Relaxed structures from a DFT study of an extra Cl atom in amorphous Ta4N5

They can include metastable forms, forms that only their symmetry keeps from distorting, and reference structures, such as a clean host or a free molecule. Many lattices were held, and may come from another functional. Learned potentials proposed many of the starting structures, and made any amorphous part.

A cell of the glass after its guest was taken out (65 N and 52 Ta atoms), relaxed in r2SCAN:
117
Lattice="11.4578 0.0755 -0.0784 0.0746 11.0263 -0.0759 -0.0789 -0.076 11.0974" pbc="T T T"
N 3.57 3.186 -0.032
Ta 6.382 7.722 0.071
Ta 4.396 5.257 0.239
Ta 10.66 4.717 0.317
N 0.264 6.567 0.342
Ta 9.791 10.1 0.319
Ta 0.832 8.61 0.471
N 8.102 8.697 0.52
Ta 3.748 8.665 0.688
N 3.771 10.625 0.764
Ta 5.5 2.614 0.86
N 6.858 0.827 0.959
N 1.586 1.587 1.005
N 6.29 5.942 1.107
N 10.431 0.969 1.218
Ta 8.573 1.987 1.249
N 1.129 4.147 1.222
Ta 9.957 7.474 1.184
Ta 8.2 5.042 1.653
N 2.418 7.834 1.844
N 5.568 8.724 1.893
N 0.973 10.026 1.901
N 6.932 3.332 2.041
N 3.449 5.302 2.02
Ta 1.415 6.065 1.989
N 4.116 1.665 2.142
Ta 2.881 3.328 2.126
N 9.792 3.695 2.068
Ta 5.434 10.984 2.066
Ta 0.085 2.508 2.178
N 9.698 9.435 2.332
Ta 2.406 0.304 2.507
Ta 7.679 8.801 2.58
N 8.615 6.941 2.771
Ta 5.611 4.853 2.923
Ta 10.983 10.954 3.027
Ta 10.181 5.231 3.507
Ta 1.51 8.791 3.481
N 8.771 1.311 3.566
N 6.704 10.241 3.604
N 7.697 4.901 3.729
N 4.307 10.776 3.745
N 0.678 6.151 3.779
Ta 7.324 2.809 4.049
Ta 10.357 8.064 3.955
N 2.839 3.493 4.149
N 5.423 6.552 4.106
Ta 5.229 8.642 4.118
Ta 4.484 1.937 4.211
N 11.367 3.591 4.196
N 1.386 10.823 4.255
Ta 1.42 2.032 4.615
Ta 7.577 6.814 4.729
N 3.251 8.557 4.737
N 8.558 8.724 4.74
N 5.443 3.763 4.835
Ta 9.999 2.118 5.042
Ta 8.028 10.542 5.069
N 9.798 6.383 5.3
Ta 1.144 4.967 5.417
N 0.554 8.398 5.372
Ta 3.209 10.565 5.366
N 8.511 3.356 5.698
N 3.11 1.597 5.849
Ta 11.473 10.53 5.824
N 3.029 5.709 5.907
N 6.093 8.167 5.89
N 9.505 0.422 6.089
Ta 3.499 3.626 6.176
Ta 5.176 6.297 6.197
Ta 2.346 7.506 6.226
N 0.294 1.528 6.286
N 7.143 5.691 6.366
Ta 6.525 3.611 6.663
Ta 11.024 7.372 6.829
N 11.382 4.837 6.884
Ta 9.264 4.914 6.871
N 7.32 10.402 6.939
N 1.921 10.199 6.986
N 4.58 10.694 7.067
N 4.877 4.668 7.514
N 10.732 9.439 7.501
N 4.146 7.645 7.556
Ta 5.68 9.234 7.705
Ta 6.067 1.068 7.791
Ta 0.24 2.904 7.782
Ta 3.009 0.952 7.876
Ta 9.227 10.892 7.932
N 1.269 7.476 8.043
N 2.36 2.981 8.13
N 9.583 6.674 8.059
N 8.023 4.205 8.328
N 10.498 1.279 8.543
Ta 1.074 9.544 8.717
Ta 4.29 3.409 8.938
N 7.712 1.148 9.08
Ta 3.013 7.113 9.094
Ta 9.105 2.679 9.211
N 4.601 1.321 9.29
N 1.806 0.385 9.4
N 7.036 6.884 9.411
N 8.745 9.624 9.463
Ta 8.858 7.573 9.564
N 11.092 3.554 9.693
N 2.847 5.21 9.697
N 5.777 9.268 9.774
Ta 7.352 4.951 9.992
N 2.314 8.663 10.171
Ta 7.141 10.673 10.184
Ta 1.619 3.744 10.29
N 11.386 10.152 10.259
N 5.734 3.898 10.396
Ta -0.033 1.14 10.513
N 4.384 7.073 10.647
Ta 3.007 1.074 10.807
N 8.442 3.45 11.011
N 8.982 5.975 10.95
